First-principles data

r²SCAN-D4//ωB97X-D3(BJ) run on insertion reaction SiHCl₃ + GeH₂ → GeH₂ClSiHCl₂ in the gas phase (remark: the same calculation in ωB97M-V missed its lab check on activation energies) finished: ΔH‡(298 K) relative to separated reactants on the singlet surface = -10.8 kJ mol⁻¹